Computed values

compound & space group & theory & result \\
\hline
RbCeCuSe3 & Cmcm & r²SCAN+rVV10 & E$_f$ -1.5 eV per atom \\
rhombohedral ordered Sn$_{0.5}$Ge$_{0.5}$Te & R3m & r²SCAN+rVV10 & E$_f$ -0.1 eV per atom \\
monoclinic In$_2$Te$_2$Se & Cc & DFT-HSE06 & theoretical minimum vertical gap between the valence and conduction bands 1.78 eV; ρ$_{calc}$ 5.27 g/cm³; decomposition energy (negative if stable) 11 meV per atom \\
double perovskite NiMnSc$_2$O$_6$ & - & DFT-HSE06 & theoretical minimum vertical gap between the valence and conduction bands 3.67 eV \\
orthorhombic K$_6$ZnBi$_5$ & Pmmn & r²SCAN+rVV10, Reuss's bound at 300 K & Reuss-averaged bulk modulus B$_R$ at 300 K (r2SCAN+vdW) 14.2 GPa \\
monoclinic ordered In$_{0.5}$Ga$_{1.5}$O$_3$ & Cm & DFT-r2SCAN & bulk modulus 164 GPa \\
Sr2Ga3Al & P-6m2 & DFT-r2SCAN & modulus of elasticity in shear 35 GPa; elastic modulus (E) 84 GPa \\
monoclinic yttrium oxytungstate & P2/c & DD-r²SCANH with spin-orbit coupling & minimum direct energy gap less the fundamental gap with the dielectric-dependent hybrid DD-r²SCANH 0.00 eV \\